We ran r²SCAN on Ba3Ni7B2 [R-3m, no. 166] and found that its net magnetic moment μ is 0.00 μB per atom.
We ran r²SCAN on tau-boride Zr2Co21B6 and found that its net magnetic moment μ is 0.95 μB per atom.
When Rb2Li2SiO4 [P-1, no. 2] is calculated with r²SCAN, the net magnetic moment μ is 0.00 μB per atom.
We ran r²SCAN on Ta2MnFe3 [P63/mmc, no. 194] and found that its net magnetic moment μ is 0.34 μB per atom.
When CdSb2O5 [Pbca] is calculated with r²SCAN, the net magnetic moment μ is 0.00 μB per atom.
When rucklidgeite (PbBi2Te4) is calculated with vdW-DF-cx, the net magnetic moment μ is 0.00 μB per atom.
We ran r²SCAN on Ti5Sb [P-62m, no. 189] and found that its net magnetic moment μ is 0.01 μB per atom.
We ran r2SCAN+D4 on ScSbTe3 [Pnma, no. 62] and found that its net magnetic moment μ is 0.00 μB per atom.
We ran r²SCAN on Li2CeAs2 [P-3m1, no. 164] and found that its net magnetic moment μ is 0.00 μB per atom.
We ran r²SCAN on Sc4Pd7Ge6 [Im-3m] and found that its net magnetic moment μ is 0.00 μB per atom.
When SrCaSi [Pnma, no. 62] is calculated with r²SCAN, the net magnetic moment μ is 0.00 μB per atom.
We ran r2SCAN+rVV10 on KLiSe [P4/nmm, no. 129] and found that its net magnetic moment μ is 0.00 μB per atom.